With HSE06-D3(BJ)//r²SCAN+rVV10 with a ωB97M-V cluster correction, we obtain for the reaction O-H* + SiH3(NEt2) → O-SiH3* + HNEt2 (first ligand exchange) on (101) surface of α-cristobalite SiO2 with 4.9 Q³ silanols per nm² (1.63 nm² supercell) (remark: not checked against measurements) an adsorption energy before reaction (negative if bound) of -0.81 eV, a reaction energy (from the separated reactants to the separated products) of -0.71 eV, a reaction energy (from the separated reactants to the adsorbed products, before desorption) of -1.43 eV and a desorption energy of the gaseous product of 0.72 eV. With rev-vdW-DF2//r²SCAN+rVV10, we obtain for the reaction Ge-H* + GaMe3 → Ge-Me* + GaHMe2 (ligand's swap with surface hydrogen) on Ge(100)-(2×1)-H with singly H-terminated dimer atoms (1.28 nm² surface cell) (remark: not checked against measurements) an adsorption energy before reaction (negative if bound) of -0.45 eV, a reaction energy (from the separated reactants to the separated products) of 0.00 eV, a reaction energy (from the separated reactants to the adsorbed products, before desorption) of -0.39 eV and a desorption energy of the gaseous product of 0.39 eV. Calculations on the etch step (*Si)SiBr3 + HF(g) → *SiH + SiBr3F(g) (HF breaking the last Si-Si back bond) on H/Si(111) at a coverage of one H on every top-layer Si atom (1.15 nm² surface cell) with r²SCAN+rVV10 (remark: not checked against measurements) yield an adsorption energy before reaction (negative if bound) of -0.24 eV and a reaction energy (from the separated reactants to the separated products) of -0.95 eV. Calculations on the etch step CH3Cl(g) → CH3 (on 1 As) + Cl (on 1 Ga) (CH3Cl breaking its C-Cl bond) on (110) face of GaAs with no preadsorbed species (1.35 nm² surface cell) with r²SCAN+rVV10 (remark: not checked against measurements) yield an adsorption energy before reaction (negative if bound) of -0.52 eV and a reaction energy (from the separated reactants to the product) of -1.51 eV.